Computed values

[PBE] Sn2RbPCl6 (No. 123): mean density of states in a window of roughly ±0.2 eV centred on EF = 1.414 states/eV per atom
[r2SCAN+D3(BJ)] α-AuO2F6, uniaxially strained by -3% along [100] (remark: doubtful: the average over energy may be far from the value at the Fermi level itself, and can even change the other way): mean density of states in a window of roughly ±0.2 eV centred on EF = 0.666 states/eV per atom
[r2SCAN] MoMg2B6 (No. 191) (remark: doubtful): mean density of states in a window of roughly ±0.2 eV centred on EF = 0.234 states/eV per atom
[r2SCAN] RuVBa2O6 (No. 123): mean density of states in a window of roughly ±0.2 eV centred on EF = 0.242 states/eV per atom, maximum spin magnetic moment on a single atom = 1.070 Bohr magnetons
[LDA] Al2Sr4PN (No. 38), lattice parameters set to Sr4In2PN values (remark: doubtful: the average over energy may be far from the value at the Fermi level itself, and can even change the other way): mean density of states in a window of roughly ±0.2 eV centred on EF = 0.515 states/eV per atom
[PBE] La2PN (P4/mmm), on the lattice of Y2PN: mean density of states in a window of roughly ±0.2 eV centred on EF = 0.223 states/eV per atom, avg. Fermi velocity vF = 3.174 10⁵ m/s, arithmetic mean of the Voigt and Reuss shear moduli = 58.69 GPa, Hill-averaged Young's modulus = 158.1 GPa, elastic stiffness c11 = 247.2 GPa, elastic stiffness c12 = 184.4 GPa
[PBE] Ag2Nb (No. 181), at 4.5 GPa: mean density of states in a window of roughly ±0.2 eV centred on EF = 0.748 states/eV per atom
[PBE] PdNi3 (No. 65), at 16 GPa (remark: doubtful: the average over energy may be far from the value at the Fermi level itself, and can even change the other way): mean density of states in a window of roughly ±0.2 eV centred on EF = 1.362 states/eV per atom
[r2SCAN] CoPtRuTa (No. 47), at 7.5 GPa: mean density of states in a window of roughly ±0.2 eV centred on EF = 0.521 states/eV per atom, avg. Fermi velocity vF = 4.404 10⁵ m/s
[PBEsol] Co4Mn (No. 166) (remark: doubtful): mean density of states in a window of roughly ±0.2 eV centred on EF = 1.450 states/eV per atom, near-EF spin polarization = -20.18 %, maximum spin magnetic moment on a single atom = 1.491 Bohr magnetons
[PBEsol] WC-type NbN (P-6m2), +1.2% biaxial strain in the (10-10) plane: mean density of states in a window of roughly ±0.2 eV centred on EF = 0.106 states/eV per atom, elastic strain energy = 6.639 meV/atom, mean biaxial stress (tension positive) = 8.446 GPa
[LDA (VWN)] LuGdIn2 (Fm-3m) (remark: doubtful): mean density of states in a window of roughly ±0.2 eV centred on EF = 0.806 states/eV per atom, near-EF spin polarization = -27.33 %
[LDA] PrOCl (P4/nmm), +1.5% biaxial strain in the (001) plane: mean density of states in a window of roughly ±0.2 eV centred on EF = 3.446 states/eV per atom, near-EF spin polarization = 100 %, maximum spin magnetic moment on a single atom = 1.904 Bohr magnetons, elastic strain energy = 3.758 meV/atom, mean biaxial stress (tension positive) = 1.967 GPa
[PBEsol] AgTiGe (No. 139): mean density of states in a window of roughly ±0.2 eV centred on EF = 0.391 states/eV per atom
[PBE+D3(BJ)] Zr2SeTe3 (No. 156), strained +4.5% in shear between [11-20] and [0001]: mean density of states in a window of roughly ±0.2 eV centred on EF = 0.305 states/eV per atom, elastic strain energy = 3.654 meV/atom, shearing stress = 0.924 GPa
[PBE] NiSi (nickel monosilicide) (No. 225): mean density of states in a window of roughly ±0.2 eV centred on EF = 0.620 states/eV per atom, avg. Fermi velocity vF = 7.704 10⁵ m/s, relative energy E_rel (reference: Pnma structure) = 519.0 meV/atom
[PBE] Ta4Ag (I4/mmm): mean density of states in a window of roughly ±0.2 eV centred on EF = 1.074 states/eV per atom
[LDA] AlCu (P-6m2), -1% uniaxial strain along [1-100]: mean density of states in a window of roughly ±0.2 eV centred on EF = 0.225 states/eV per atom, avg. Fermi velocity vF = 8.107 10⁵ m/s, elastic strain energy = 0.680 meV/atom
[PBEsol] Fe2SbBr (No. 166): mean density of states in a window of roughly ±0.2 eV centred on EF = 1.366 states/eV per atom, avg. Fermi velocity vF = 2.020 10⁵ m/s, near-EF spin polarization = -59.56 %, maximum spin magnetic moment on a single atom = 2.392 Bohr magnetons
[PBEsol] FeCrCN (No. 156), under biaxial strain of -2.4% in the (0001) plane, other dimensions fixed: mean density of states in a window of roughly ±0.2 eV centred on EF = 0.656 states/eV per atom, avg. Fermi velocity vF = 2.425 10⁵ m/s, near-EF spin polarization = -24.10 %, maximum spin magnetic moment on a single atom = 1.077 Bohr magnetons
[PBEsol] Ni2Ga3 (P-3m1): mean density of states in a window of roughly ±0.2 eV centred on EF = 0.286 states/eV per atom
[PBE] NbZrBa2O6 (No. 123), uniaxially strained by -3% along [001]: mean density of states in a window of roughly ±0.2 eV centred on EF = 0.216 states/eV per atom, elastic strain energy = 11.70 meV/atom, longitudinal stress in uniaxial tension (+) or compression (−) = -8.766 GPa
[WC] SiC (carborundum) (No. 194): mean density of states in a window of roughly ±0.2 eV centred on EF = 0.119 states/eV per atom
[PBEsol] V6GeSi (No. 200): mean density of states in a window of roughly ±0.2 eV centred on EF = 1.395 states/eV per atom
[PBE] cubic perovskite strontium cobaltate: mean density of states in a window of roughly ±0.2 eV centred on EF = 0.683 states/eV per atom, near-EF spin polarization = -74.33 %, maximum spin magnetic moment on a single atom = 1.858 Bohr magnetons; vs lab value: ordered moment 2.5 μB (cubic perovskite, single crystal, for Co, high-pressure synthesis)
[PBE] NbSe2 (niobium(IV) selenide), two-dimensional (2D) nanosheet, biaxial in-plane strain ε = +1%: mean density of states in a window of roughly ±0.2 eV centred on EF = 0.930 states/eV per atom, elastic strain energy = 2.495 meV/atom, mean normal membrane stress (tension positive) = 1.156 N/m
[LDA] ReMgSr2O6 (No. 225): mean density of states in a window of roughly ±0.2 eV centred on EF = 0.418 states/eV per atom, maximum spin magnetic moment on a single atom = 0.000 Bohr magnetons
[r2SCAN+rVV10] Mg3HgAg2Y3 (No. 38): mean density of states in a window of roughly ±0.2 eV centred on EF = 0.973 states/eV per atom
[PW91] AlNaGe (No. 129): mean density of states in a window of roughly ±0.2 eV centred on EF = 0.138 states/eV per atom
[PBEsol] MoTiSi4 (No. 22), uniaxially strained by +1% along [100]: mean density of states in a window of roughly ±0.2 eV centred on EF = 0.374 states/eV per atom, elastic strain energy = 1.462 meV/atom, longitudinal stress in uniaxial tension (+) or compression (−) = 3.687 GPa
[LDA] hcp Hf (P63/mmc): mean density of states in a window of roughly ±0.2 eV centred on EF = 0.790 states/eV per atom, free-carrier plasma energy averaged over all directions = 4.381 eV, ab-plane unscreened plasma frequency = 4.278 eV, ħω_p,c = 4.580 eV, direction-averaged ρλ = 13.20 10⁻¹⁶ Ω m², ρλ perpendicular to the c-axis = 14.83 10⁻¹⁶ Ω m²
[PBE] GaInSbAs (No. 156): mean density of states in a window of roughly ±0.2 eV centred on EF = 0.109 states/eV per atom